compound & space group & system & theory & remark & highest zone-center phonon [cm⁻¹] \\
\hline
WMo & Cmmm & - & LAK & without LO-TO splitting & 235 \\
Pb2SSe & R-3m & +0.5% biaxial strain in the (0001) plane & PBEsol & without LO-TO splitting & 187 \\
K$_{2}$TiTeO$_{6}$ & Amm2 & - & SevenNet-0 (machine-learned potential) & without LO-TO splitting & 683 \\
ZrSiC2 & P63mc & - & PBEsol & without LO-TO splitting & 820 \\
SrHfSb$_{2}$Te$_{2}$ & P4mm & - & PET-OMAD-S+D3(BJ) (machine-learned potential) & without LO-TO splitting & 164 \\
Sc2InAl2N5 & Immm & - & SevenNet-l3i5 (machine-learned potential) & without LO-TO splitting & 707 \\
GaInPSb & Pmm2 & - & PBE & without LO-TO splitting & 288 \\
ZnLa2P2Te & P-6m2 & -0.75% biaxial strain in the (0001) plane & PET-MAD-S 1.6 (machine-learned potential) & without LO-TO splitting & 421 \\
BaAgBi & P6$_{3}$/mmc & at 1 GPa & r2SCAN & without LO-TO splitting & 127 \\
TiAl & P-6m2 & at 8 GPa & AM05 & without LO-TO splitting & 384 \\
TiN & - & under biaxial strain of +3% in the (001) plane & PET-MAD-S 1.6 (machine-learned potential) & without LO-TO splitting & 558 \\
NbRu & P4/mmm & under uniaxial strain of +1% in the [110] direction, other dimensions fixed & SevenNet-0 (machine-learned potential) & without LO-TO splitting & 36 \\